Computed values

Q: What does optB88-vdW//rev-vdW-DF2 give for the reaction ScCp3* → ScCp2* + (Cp)* on Al/Sc-terminated Al3Sc(111) precovered with 6.9 H per nm² (2.03 nm² cell) (remark: the same calculation in rev-vdW-DF2 missed its lab check on clean surfaces' barriers; the surface itself rearranges; the search may have missed a lower arrangement of the layer; any barrier to entering the layer is left out; only an estimate, as no saddle converged)?
A: The energy of the transition state relative to the gas-phase reactant is -0.92 eV.

Task: estimate the PBEsol ΔSCF on r2SCAN+rVV10 geometries result for a surface O atom (bonded to 3 La, and to Si of the adsorbate; 0.6 Å above the adsorbate-free surface's top heavy atom) beside intact adsorbed SiMe2(NMe2)2 on bare hexagonal La2O3(0001) surface (areal coverage of 0.83 per square nanometer) (remark: its lab check passed, but had no case like this; the substrate's O line converged slowly; a little less sure, as it converged slowly).
Answer: core-level O 1s binding-energy shift (relative to the substrate's own line) 1.19 eV

Q: What does r2SCAN meta-GGA give for Sn-doped AlP (F-43m, 7.6×10²⁰ cm⁻³, 3.12% of Al sites substituted) (neutral dopants in a periodic supercell, undoped r2SCAN lattice parameters) (remark: not checked against measurements)?
A: The mean linear lattice strain if the cell were freed is 0.158 %, the linear lattice strain per dopant density is 2.07 Å³ and the calculated change in the band gap from the dopants' lattice strain alone is 0.008 eV.

Task: estimate the r2SCAN-D4/SMD//B3LYP-D4 result for the aqueous Ge(SiH3)(OH)F-SiH3 + F⁻ reaction (Ge–Si cleavage, SiGe cluster model) (3 extra explicit H2O, [etchant] = 1 M, associative alternative to the lowest pathway found) (remark: this method missed its lab check; rough, as a constrained structure stands in for a saddle; ωB97M-V's barriers for Ge and SiGe are far above those from measured etch rates).
Answer: Gibbs energy barrier at 25 °C (largest rise from the reactants or any minimum reached first) 125.9 kJ/mol

Task: estimate the r2SCAN meta-GGA result for Mg incorporated on the Si sublattice paired with interstitial F in 4H-silicon carbide (space group P6_3mc, #186) (at a hexagonal (h) Si lattice site, total spin moment 1 μB in the -2 charge state and 0 μB in the -3 charge state) (remark: one charge is never the lowest (negative U); the pair isn't bound at some charges; such energies were too low in their lab check).
Answer: vertical emission energy if radiative (electron capture at charge -2) 0.16 eV, vertical photoionization energy (electron release from charge -3) 1.25 eV, vertical emission energy if radiative (hole capture at charge -3) 1.35 eV and vertical photoionization energy (hole release from charge -2) 2.45 eV

Task: estimate the r2SCAN on r2SCAN+rVV10 geometries result for one Ne atom in amorphous Sc2O3 (remark: not checked against measurements; a learned potential made the glass; in some cells one of the path's saddles is unconfirmed, so the barrier may be too low, or a lower path may be missing, or the gas only turns or shifts at the saddle).
Answer: barrier to permeation (highest point of the easiest path through the glass, relative to the free gas, median over 5 cells) 2.72 eV and barrier to diffusion (highest point of the easiest path through the glass, relative to the lowest site, median over 5 cells) 1.79 eV

Q: What does optB88-vdW//rev-vdW-DF2 give for the reaction 5 MoOCl4(g) + 26 SiH3Cl(g) → Mo5Si3(s) + 5 SiCl4(g) + 13 SiCl2(g) + 5 SiO(g) + 39 H2(g) (remark: this method missed its lab check, putting depositions too far uphill)?
A: The electronic reaction energy is 9.80 eV, the reaction free energy with each gas at 1 bar (200 °C) is -9.74 eV, the reaction free energy with each gas at 1 bar (300 °C) is -13.37 eV and the reaction free energy with each gas at 1 bar (400 °C) is -17.03 eV.

Task: estimate the ωB97X-D3(BJ) result for the saddle point of the gas-phase protolysis reaction MoOCl3 + (CH3)2NNH2 → MoO(CH3N(CH3)NH)Cl2 + HCl (S = 1/2 pathway).
Answer: Mo-Cl distance (breaking bond) 3.24 Å, Mo-Cl Mayer bond order (breaking bond) 0.21, H-N distance (breaking bond) 1.24 Å, H-N Mayer bond order (breaking bond) 0.44, Mo-N distance (forming bond) 2.09 Å and Mo-N Mayer bond order (forming bond) 1.07

Task: estimate the LAK on r2SCAN geometries result for an H atom (neighbours Zn at 1.59 Å (which has 3 O), Zn at 1.88 Å (3 O), In at 2.17 Å (5 O); nearest O at 2.43 and 2.53 Å) at interstitial H (charge -1; as H on metal; nearest metals Zn at 1.6 Å, Zn at 1.9 Å, In at 2.2 Å, Zn at 3.0 Å and In at 3.4 Å) in amorphous oxide of In and Zn in the atomic ratio 1:2 (remark: such values missed their lab check, which had only other elements; a learned potential made the glass; usually not the lowest form at this charge; the sign means little, as η is near 1).
Answer: quadrupole coupling C_Q of ²H -0.050 MHz and field-gradient asymmetry η 0.89

Q: What does r2SCAN meta-GGA give for an O atom (neighbours Zn at 1.95 Å (which has 3 O), Zn at 1.99 Å (4 O), Ga at 2.06 Å (5 O), Zn at 2.11 Å (5 O); 2.63 Å from the defect) at an O vacancy (charge +2; the missing O was bonded to 4 Zn; nearest metals Zn at 2.2 Å, Zn at 2.6 Å, Zn at 2.8 Å, Ga at 3.1 Å and Zn at 3.3 Å) in amorphous oxide of Ga and Zn in the atomic ratio 1:2 (remark: such values missed their lab check; a learned potential made the glass; includes a lasting rearrangement of the glass; the sign means little, as η is near 1)?
A: The quadrupole coupling C_Q of ¹⁷O is 2.41 MHz and the field-gradient asymmetry η is 0.89.

Task: estimate the transition-state theory on RPBE//r2SCAN+rVV10 result for the reaction O-H* + BH3 → O-BH2* + H2 (first ligand exchange) on hydroxylated monoclinic HfO2(-111) surface bearing 2.3 terminal OH and 2.3 bridging OH per nm² (1.31 nm² supercell) (remark: r2SCAN+rVV10 missed its lab check on barriers; other bonds change too).
Answer: log10 of the rate constant of crossing the barrier in s⁻¹ (from the adsorbed state, 100 °C) 7.9, log10 of the rate constant of crossing the barrier in s⁻¹ (from the adsorbed state, 200 °C) 9.2, log10 of the rate constant of crossing the barrier in s⁻¹ (from the adsorbed state, 300 °C) 10.0 and log10 of the rate constant of crossing the barrier in s⁻¹ (from the adsorbed state, 400 °C) 10.6

Q: What does r2SCAN+rVV10 give for clean bixbyite Y2O3(111) with 4.6 O/nm² exchanged for S (1.94 nm² surface cell) (remark: a rebuilt layer, which a real surface needn't reach)?
A: The number of broken back bonds in the cell is 3.